Calculated properties

Q: What does CCSD(T)//ωB97X-D3(BJ) give for gaseous CF3CHFCF3 (name: 1,1,1,2,3,3,3-heptafluoropropane) (remark: not checked against measurements)?
A: The AEA (highly stretched anion) is 0.01 eV and the negative-ion vertical detachment energy (ion considerably stretched) is 2.99 eV.

Q: What does CCSD(T)//ωB97X-D3(BJ) give for gaseous CoBr(CO)3 (name: bromotricarbonylcobalt) (remark: not checked against measurements; a large triples correction; a ground state's spin is unsure; spin-contaminated)?
A: The electron affinity E(optimized neutral) − E(optimized anion) is 2.24 eV.